Task: estimate the r2SCAN+D3(BJ) result for a sheet of VOCl in Pmmn (2 layers).
Answer: ⟨dNN⟩ 2.098 Å, thickness d from the bottommost to the topmost atom 13.11 Å and mean interlayer d-spacing 7.879 Å

Task: estimate the PBEsol result for the (1 0 0) surface plane of AgCu2AuSn2 in I4mm (8.2 Å slab).
Answer: specific surface energy 0.9 J/m²

Task: estimate the PBE result for the (11-20) surface plane of TaPbS2 in P63/mmc (6.8 Å slab) (remark: doubtful).
Answer: density of electronic states g(E) within roughly 0.2 eV on either side of the Fermi level 0.318 states/eV per atom

Task: estimate the MACE-MPA-0 (machine-learned potential) result for Na3Cl2Br in P-6m2.
Answer: bulk elastic modulus 20 GPa

Task: estimate the PBE result for the (11-20) surface plane of ferroelectric LiTaO3 in R3c (5.1 Å slab) (remark: doubtful: it includes the strain energy of another functional's geometry).
Answer: specific surface energy 1.0 J/m²

Task: estimate the PBEsol result for LaSc2BiO6 in R3.
Answer: elastic stiffness c13 71.95 GPa, elastic stiffness c33 148.9 GPa and elastic stiffness c44 64.47 GPa

Q: What does LDA give for In3Ga3AsP4Sb in Pm (remark: doubtful: it includes the strain energy of another functional's geometry)?
A: The ΔEf is -0.2 eV/atom.

Task: estimate the PBE result for the (0 0 1) surface plane of MnP-type VAs (9.4 Å slab).
Answer: E_vac − EF 4.6 eV

Task: estimate the PBE result for the neutral lithium interstitial (Li_{i}) in GeSi5 in P3m1 (Ge-rich case, periodic cell with 24 atoms).
Answer: energy of formation 0.3 eV

Task: estimate the PET-MAD-S 1.6 (machine-learned potential) result for a nanosheet of HfZrS2TeSe.
Answer: ΔEf -1.5 eV/atom

Q: What does r2SCAN give for a neutral Sr interstitial in rock-salt SrO in Fm-3m (32-atom cell, Sr-rich)?
A: The energy of formation is 7.3 eV.

Task: estimate the LDA result for the (0 1 0) surface plane of SnGeSi4 in Imm2 (slab thickness 4.0 Å, H-passivated).
Answer: EA 3.2 eV